Simulation summary

When a H–N defect pair (H_i–N_O) in monoclinic HfO2 (P2_1/c) (O sublattice position coordinated by 3 Hf atoms, mean separation 2.08 Å, total spin magnetization 1 μB (charge state +3), 0 μB (charge state +2), metastable state of the +2 defect) is calculated with HSE (remark: one charge is never the lowest (negative U); it has rearranged away from the named sites; the pair isn't bound at some charges; such energies were too low in their lab check), the vertical emission energy if radiative (electron capture at charge +3) is 2.46 eV and the vertical photoionization energy (electron release from charge +2) is 5.50 eV.